DFT results

cadmium silicide Cd2Si in #225 | MS-PBEl | theoretical Eg 0.0 eV
InTeI in #12, Te_I^0 center, 36 atoms per supercell | r2SCAN+D3(BJ)-ATM | total magnetization of the cell 1 μB | maximum local spin moment 0.497 μB